GFN1-xTB (tight binding) run on Ga5AlN6 in P3m1, +0.5% uniaxial strain along [11-20] finished: atomic volume = 12.9 A^3/atom
r²SCAN run on PbSi₅C₆ in P3m1, no. 156 finished: me* = 0.40 m0
PBE run on ordered Hg₀.₅Zn₀.₅S₀.₅Te₀.₅ in R3m, no. 160, under an applied pressure of 8 GPa finished: unit-cell parameter a = 4.127 Å, c-axis length = 20.10 Å, mass density = 7.152 g/cm³, average distance from each atom to its closest neighbor = 2.397 Å, min. Te–1NN distance = 2.542 Å, largest Te–ligand distance in the first coordination shell = 2.720 Å
SevenNet-l3i5 (machine-learned potential) run on antiperovskite Ca3SnO in Pm-3m finished: lowest Γ-point phonon frequency excluding acoustic modes (imaginary reported as negative) = 106.8 cm⁻¹
SevenNet-0+D3(BJ) (machine-learned potential) run on ordered MoSe₁.₇₅Te₀.₂₅ in Pm, no. 6 finished: atomic volume = 20.7 A^3/atom
PBEsol run on ordered WGe₀.₅Si₀.₅O₄ in Cmmm, no. 65 finished: ΔEf = -2.14 eV/atom
PBE+D3 run on Bi₂OSeTe in R3m, no. 160 (remark: doubtful: it includes the strain energy of another functional's geometry) finished: ΔEf = -0.46 eV/atom
PBE run on Al₃Ga₃As₅Sb in P3m1, no. 156, -1.5% equibiaxial strain in (10-10) finished: atomic volume = 24.2 A^3/atom